DFT results

bare Pt(111) slab, reaction C4H10O3P* + H2O → BuPO3H2 + OH* at a full inhibitor layer of butylphosphonic acid (bound by BuPO3H2 → PC4H10O3* + ½ H2; 4.8 per nm²), at a gas pressure of 10 Pa, in a 1.67 nm² simulation cell; transition-state theory on r2SCAN+rVV10 (remark: this method missed its lab check on layers' densities and losses; a higher saddle may lie on the way; other bonds change too); log10 of the net rate per site in s⁻¹, ignoring competing reactions (150 °C) -19.1; log10 of the net rate per site in s⁻¹, ignoring competing reactions (250 °C) -13.5; log10 of the net rate per site in s⁻¹, ignoring competing reactions (350 °C) -9.7; log10 of the net rate per site in s⁻¹, ignoring competing reactions (450 °C) -7.1